DFT results

With r2SCAN, we obtain for the (100) surface plane of orthorhombic Cu2SiS3 (Cmc21, No. 36) (outermost layer CuS, subsurface SiS, from the bulk band edges) an ionization potential (IP) of 5.1 eV.
With r2SCAN, we obtain for the (110) surface of Zn3BeS4 (P-43m) (ending in ZnBeS2 over S, from the bulk band edges) an ionization potential (IP) of 6.5 eV.
Calculations on the (100) surface plane of cubic cesium hexanitrocobaltate(III) (Fm-3, No. 202) (outermost layer a half layer of Cs, subsurface 2 O, from the bulk band edges) with HSE06 yield an ionization potential (IP) of 6.5 eV.
With HSE06, we obtain for the (010) surface plane of orthorhombic C3H6MnN4O4 (Pca21, No. 29) (outermost layer N, subsurface N and N, from the bulk band edges) an ionization potential (IP) of 7.6 eV.
Calculations on the (01-1) surface of Mn3Nb(PO4)4 (P1) (ending in half a plane of O over Mn, from the bulk band edges) with r2SCAN+U yield an ionization potential (IP) of 4.9 eV.
With r2SCAN+rVV10, we obtain for the (010) surface plane of monoclinic sodium yttrium bromide (P21/c, No. 14) (outermost layer a half layer of Br, subsurface a half layer of Br, Na, Br, NaY, Br, Na, 2 Br, 2 Br and Na, from the bulk band edges) an ionization potential (IP) of 7.4 eV.
Calculations on the (041) surface plane of orthorhombic Ba4InIrO8 (Cmmm, No. 65) (outermost layer BaO, subsurface 2 O, from the bulk band edges) with HSE06 yield an ionization potential (IP) of 4.0 eV.
Calculations on the (11-23) surface of SmFe3(BO3)4 (R32) (ending in O over 2 O and B, from the bulk band edges) with r2SCAN+U (remark: 4f levels left out) yield an ionization potential (IP) of 6.9 eV.
Calculations on the (101) surface plane of tetragonal Cu2InBSe4 (I-4, No. 82) (outermost layer Se, subsurface B, from the bulk band edges) with HSE06 yield an ionization potential (IP) of 5.8 eV.
Calculations on the (110) surface plane of orthorhombic C2A (Ima2, No. 46) (outermost layer a half layer of Al, subsurface CaO, from the bulk band edges) with r2SCAN yield an ionization potential (IP) of 4.2 eV.
Calculations on the (10-10) surface plane of trigonal SrAs2O6 (P-31m, No. 162) (outermost layer a half layer of SrO2, subsurface As, from the bulk band edges) with r2SCAN yield an ionization potential (IP) of 7.0 eV.
With r2SCAN+U, we obtain for the (112) surface plane of tetragonal Ba3V2O7 (I4/mmm, No. 139) (outermost layer BaO, subsurface 2 O, from the bulk band edges) an ionization potential (IP) of 3.7 eV.
With HSE06, we obtain for the (100) surface plane of orthorhombic BaCuScSe3 (Cmcm, No. 63) (outermost layer BaCuScSe3, subsurface BaCuScSe3, from the bulk band edges) an ionization potential (IP) of 4.5 eV.
Calculations on the (11-1) surface plane of monoclinic magnesium manganese(III) oxide (Cm, No. 8) (outermost layer a half layer of Mg, subsurface 2 O, from the bulk band edges) with HSE06 yield an ionization potential (IP) of 5.3 eV.
With r2SCAN+U, we obtain for the (011) surface of Cs2KTiF6 (Immm) (ending in half a plane of K over Cs, from the bulk band edges) (remark: The ionisation energy lies outside the usual range, so it may be wrong) an ionization potential (IP) of 1.7 eV.
Calculations on the (110) surface of MgBeS2 (I-42d) (ending in S over MgBe, from the bulk band edges) with r2SCAN yield an ionization potential (IP) of 6.5 eV.
With HSE06, we obtain for the (110) surface plane of monoclinic CsHg5Cl11 (C2/m, No. 12) (outermost layer Cl (out of HgCl), subsurface Hg, from the bulk band edges) an ionization potential (IP) of 8.3 eV.
Calculations on the (001) surface plane of orthorhombic CaYCuSe2S (Cmcm, No. 63) (outermost layer a half layer of CaCuS, subsurface Se, from the bulk band edges) with r2SCAN yield an ionization potential (IP) of 4.9 eV.
Calculations on the (011) surface of Na3GeTe3 (P21/c) (ending in Na over Na, from the bulk band edges) with r2SCAN+rVV10 yield an ionization potential (IP) of 4.2 eV.
Calculations on the (100) surface plane of monoclinic SrCuSbOSe2 (P21/m, No. 11) (outermost layer Se, subsurface Sb, from the bulk band edges) with HSE06 yield an ionization potential (IP) of 5.7 eV.
With HSE06, we obtain for the (10-11) surface plane of rhombohedral GaAl(BO3)2 (R-3, No. 148) (outermost layer a half layer of Ga, subsurface O, from the bulk band edges) an ionization potential (IP) of 10.0 eV.
As measured, TiO2 (anatase, I41/amd) has an ionisation energy of 7.3 eV (valence band maximum relative to vacuum). Calculations on the (010) surface plane of α-PbO2-type titania (outermost layer 2 O, subsurface Ti, from the bulk band edges) with r2SCAN yield an ionization potential (IP) of 7.5 eV.
With r2SCAN+rVV10, we obtain for the (33-1) surface plane of monoclinic Mg2HgSe3 (Cc, No. 9) (outermost layer Mg2HgSe3, subsurface Mg2HgSe3, from the bulk band edges) an ionization potential (IP) of 6.2 eV.
With HSE06, we obtain for the (010) surface plane of triclinic C16H15CdClN2O2S (P-1, No. 2) (outermost layer H, subsurface H (out of CH), C (out of CH), H, 3 H, H and 3 C, from the bulk band edges) an ionization potential (IP) of 5.3 eV.